Calculated properties

In4As2PSb [I-4] by PET-OMAD-S+D3(BJ) (machine-learned potential) → lowest optical phonon at the zone centre (negative if imaginary) 44.95 cm⁻¹
ordered Sn0.5Ge0.5As [Cm] by rVV10 → volume 27 Å³ per atom